Simulation summary

compound & system & functional & remark & net Ni growth per cycle (100 °C) [atoms/nm²] & net Ni growth per cycle (200 °C) [atoms/nm²] \\
\hline
thermal ALD of Ni on Ni(111) using NiCp(NO) followed by H2O2 & doses: 10 Pa for 2 s then 100 Pa for 10 s, with 5 s purges & a mean-field microkinetic model on rev-vdW-DF2 (worse than guessing on published processes) & this model missed its lab check; may miss an oxide, with no Hubbard U; the model has no sink for the precursor's carbon, so any that stays limits growth; no growth of Ni, with solid C favoured; that may be false, as this functional puts deposition too far uphill & 0.00 & 0.00 \\